Calculated properties

When a bilayer of GaSe-type Ga2SeTe (Se-Ga-Ga-Te from the bottom) in AbbA AbbA stacking (stacking sequence read from the bottom up, capital letters denote anions) is calculated with optB86b-vdW (remark: not checked against measurements), the electrostatic potential of the top vacuum region relative to the bottom one is 706.8 mV.
When a ZrSe2-supported SnSSe layer (S-Sn-Se bottom to top) in the registry halfway between AbC AbC and AbC BcA (stacking listed bottom to top, anions in uppercase, layers strained to a common in-plane lattice constant) is calculated with optB86b-vdW (remark: not checked against measurements; rough, as the gap is nearly or fully closed), the electrostatic potential of the top vacuum region relative to the bottom one is 252.3 mV.
When a bilayer of GaSe-type Ga2SSe (Se-Ga-Ga-S from the bottom) on PtSe2 in AbC AccA stacking (sites lettered from the bottom, anions in capitals, strained to a common lattice) is calculated with HSE06-D3(BJ) on r²SCAN+rVV10 geometries (remark: not checked against measurements; rough at this method's coarser settings), the electrostatic potential of the top vacuum region relative to the bottom one is -46.0 mV.
When a parallel bilayer of H-WTe2 on PtS2 in AbC BcB stacking (stacking listed bottom to top, anions in uppercase, layers strained to a common in-plane lattice constant) is calculated with HSE06-D3(BJ) on r²SCAN+rVV10 geometries (remark: not checked against measurements), the electrostatic potential of the top vacuum region relative to the bottom one is 205.9 mV.
When a bilayer of ZrSSe (Se-Zr-S from the bottom) on GaSe midway between AbbA BaC and AbbA CbA stacking (stacking listed bottom to top, anions in uppercase, layers strained to a common in-plane lattice constant) is calculated with rev-vdW-DF2 (remark: not checked against measurements), the electrostatic potential of the top vacuum region relative to the bottom one is -40.5 mV.
When a bilayer of GaSe-type Ga2SSe (Se-Ga-Ga-S from the bottom) on SnS2 in AbC AccA stacking (stacking listed bottom to top, anions in uppercase, layers strained to a common in-plane lattice constant) is calculated with optB86b-vdW (remark: not checked against measurements), the electrostatic potential of the top vacuum region relative to the bottom one is -123.1 mV, the rigid-layer shear mode frequency is 17.3 cm-1 and the ω_LBM (rigid layers) is 30.2 cm-1.
When a vertically stacked bilayer of HfSSe over HfS2 (HfSSe ordered S-Hf-Se from below) at the midway point between AbC AcB and AbC BaC stacking (stacking listed bottom to top, anions in uppercase, layers strained to a common in-plane lattice constant) is calculated with rev-vdW-DF2 (remark: not checked against measurements), the electrostatic potential of the top vacuum region relative to the bottom one is -0.4 mV.
We ran HSE06-D3(BJ) on r²SCAN+rVV10 geometries on a vertically stacked bilayer of PtSSe over ZrS2 (PtSSe ordered Se-Pt-S from below) at the midway point between AbC AcB and AbC BaC stacking (stacking listed bottom to top, anions in uppercase, layers strained to a common in-plane lattice constant) (remark: not checked against measurements) and found that its electrostatic potential of the top vacuum region relative to the bottom one is -773.7 mV.
When a ZnBr2/HfSe2 bilayer with CdI2-type ZnBr2 over HfSe2, antiparallel, in AbC AcB stacking (stacking listed bottom to top, anions in uppercase, layers strained to a common in-plane lattice constant) is calculated with optB86b-vdW (remark: not checked against measurements), the electrostatic potential of the top vacuum region relative to the bottom one is 120.3 mV, the rigid-layer shear mode frequency is 14.1 cm-1 and the ω_LBM (rigid layers) is 28.3 cm-1.
When a bilayer of WSiGeN4 (N-Si-N-W-N-Ge-N from the bottom) in AbBcBbA BcCaCcB stacking (stacking sequence read from the bottom up, capital letters denote anions) is calculated with HSE06-D3(BJ) on r²SCAN+rVV10 geometries (remark: not checked against measurements), the electrostatic potential of the top vacuum region relative to the bottom one is -909.5 mV.
When a bilayer of GaSe-type Ga2SSe (S-Ga-Ga-Se from the bottom) in AbbA BaaB stacking (stacking sequence read from the bottom up, capital letters denote anions) is calculated with optB86b-vdW (remark: not checked against measurements), the electrostatic potential of the top vacuum region relative to the bottom one is 493.4 mV, the rigid-layer shear mode frequency is 13.7 cm-1 and the ω_LBM (rigid layers) is 28.0 cm-1.
We ran HSE06-D3(BJ) on r²SCAN+rVV10 geometries on a 5-layer stack of H-MoTe2 in AbA BcB CaC AbA CaC stacking (stacking sequence read from the bottom up, capital letters denote anions) (remark: not checked against measurements) and found that its electrostatic potential of the top vacuum region relative to the bottom one is -107.6 mV and its P_2D (out of plane, positive upward) is -0.953 pC/m.
When an antiparallel bilayer of CdI2-type ZnBr2 on PtSe2 midway between AbC AcB and AbC BaC stacking (stacking listed bottom to top, anions in uppercase, layers strained to a common in-plane lattice constant) is calculated with rev-vdW-DF2 (remark: not checked against measurements), the electrostatic potential of the top vacuum region relative to the bottom one is 176.0 mV.